{"formula": "ScMg4Zr2", "sg": "I4/mmm", "xc": "r2SCAN", "absolute value of eQV_zz/h at the zirconium nucleus [MHz]": 3.29, "highest NQR transition frequency for Zr [MHz]": 0.986}
{"formula": "cubic sodium tetraselenophosphate", "sg": "I4̄3m", "xc": "r2SCAN", "effective mass of electrons [m₀]": 0.55}
{"formula": "vacancy-ordered double perovskite thallium zirconium chloride", "sg": "Fm3̄m", "xc": "HSE06", "theoretical E_gap [eV]": 4.52}
{"formula": "BaCa(OH)2Cl2", "sg": "P3m1", "xc": "r2SCAN", "E_hull [meV per atom]": 74, "E_coh [eV per atom]": 4.43, "theoretical density [g/cm³]": 3.12}
{"formula": "KGdPdO₃", "sg": "C2/m", "xc": "r2SCAN", "effective mass of electrons [m₀]": 0.54}
{"formula": "BaLaCuS₃", "sg": "Pnma", "xc": "r2SCAN", "effective mass of electrons along the crystallographic b axis [m₀]": 0.51, "conduction-band effective mass along a [m₀]": 1.0, "electron effective mass along [001] [m₀]": 1.8}
{"formula": "cubic perovskite rubidium cobalt fluoride", "xc": "r²SCAN+U", "AFM ordering temperature (T_N) [K]": 118, "mean-field ordering temperature [K]": 167, "paramagnetic Curie–Weiss temperature [K]": -179, "total magnon bandwidth W_mag [meV]": 29, "spin-wave velocity along the fastest direction [km s⁻¹]": 10, "lab value": "Néel temperature = 100 K (perovskite), Curie-Weiss temperature = -180 K"}
{"formula": "Tl2Mg2USe6", "sg": "C2/m", "xc": "r²SCAN+rVV10", "theoretical E_g (direct) [eV]": 0.87, "theoretical band gap with SOC [eV]": 0.71}